DFT results

Ga₃TlF₁₂ (space group R3̄m) | DFT (r2SCAN) | density ρ: 3.77 g cm⁻³ | E_compound − E_competing phases: 30 meV atom⁻¹ | cohesive energy per atom: 3.97 eV/atom